Calculated properties

formula  space group  case  method  remark  result  experiment
Cd2HgSeTe2  Imm2  -  r2SCAN  -  mean electron effective mass 0.04 electron masses  -
MnBiSbTe4  R3m  2D slab, 1L nanosheet  r2SCAN  -  net magnetic moment 0.7 μB per atom  -
(010)-oriented AuCuSn8 surface  C222  6.1 Å slab  PBEsol  doubtful: it includes the strain energy of another functional's geometry  surface energy 0.5 J/m²  -
(100)-oriented CoAuPb4 surface  I422  10.3 Å slab  SevenNet-l3i5 (machine-learned potential)  -  surface energy 0.2 J/m²  -
yttrium monoantimonide  -  slab model of the (001) surface, thickness ≈ 9 Å  PBEsol  -  work function 4.0 eV  -
Nb2CSn MAX phase  P63/mmc  O substituting for C, 1 in 8  PBEsol  doubtful  substitution energy -1.3 eV  -
(10-10)-oriented Ti2CO surface  R-3m  4.3 Å slab  PBEsol  -  work function 4.1 eV  -
SrRuO3  Cmcm  N substituting for O (5-fold site), 5.56% N  PBE  -  density of states within about 0.4 eV of the Fermi level 0.623 states/eV per atom  -
zinc tin diphosphide  Fdd2  -  PBEsol  -  hole mass (harmonic mean over directions) 0.145 m_e  -
CaPbSn2  P2/m  -  PBE  -  lattice constant a 6.825 Å; lattice constant b 4.900 Å; lattice constant c 10.74 Å  -
Ga3As2Sb  Imm2  (010) surface, 6.3 Å film  PBE  doubtful: the gap is so narrow that the bands may be crossed or inverted  computed smallest direct gap 0.764 eV  -
(110)-oriented rock-salt yttrium(III) nitride surface  Fm-3m  6.9 Å slab  PBEsol  -  ionization potential 2.9 eV  -
(100)-oriented orthorhombic nickel monogermanide surface  -  10.8 Å slab  LDA  doubtful: it includes the strain energy of another functional's geometry  surface energy 2.2 J/m²  -
Ga4Sc2AlInO12  P1  -  PBEsol  -  volume 11 Å³ per atom  -
graphite (carbon)  P63/mmc  2D slab, 1L nanosheet  r2SCAN+rVV10  -  cleavage energy 0.4 J/m²  -
nantokite (copper monochloride)  -  (110)-oriented surface, 3.8 Å slab  HSE06  -  computed band gap 3.1 eV  bulk CuCl (F-43m): band gap = 3.3 eV (approximate)
HfZrS2Te2  Pm  -  PBE+D3(BJ)  -  density of states within about 0.4 eV of the Fermi level 0.216 states/eV per atom  -
Cd4HgS5  I-4m2  (100) surface, 8.4 Å film  PBE  -  mean distance to the nearest neighbour 2.511 Å; distance between the film's outermost nuclei 6.721 Å; shortest distance between two atoms 2.490 Å  -
FePd4  R-3m  -  r2SCAN  -  density of states within about 0.4 eV of the Fermi level 0.932 states/eV per atom; spin polarisation near the Fermi level -41.77 %; largest spin moment on one atom 3.316 μB  -
ScGaN2  P3m1  neutral Li interstitial, 36-atom cell  PBEsol  -  computed widest gap near the Fermi level 2.015 eV; computed gap between filled and empty levels 0.000 eV  -
Sn2SSe3  Pm  2D slab, N = 2 layers  HSE06  doubtful  electron affinity 5.3 eV  -
RhPtO4  Cmmm  (010) surface, 9.6 Å film  WC  -  work function 6.7 eV  -
low quartz (silicon(IV) oxide)  -  (0001)-oriented surface, 5.5 Å slab  HSE06@PBE  -  computed band gap 5.4 eV  bulk SiO2 (quartz, P3121): band gap = 9.0 eV (approximate)
SnPtSe4  -  2D slab, biaxial strain ε∥ = -2%  HSE06  -  ionization potential 5.8 eV  -